a-InGaZnO4 model prepared by cooling at 270 K/ps, O atom (bonded to 2 In and 1 Zn at 1.92 to 2.14 Å), non-defective cell, melt-quench realization 1
functional: r2SCAN
remark: such values missed their lab check; a learned potential made the glass
C_Q(¹⁷O): 5.10 MHz
EFG asymmetry parameter η: 0.07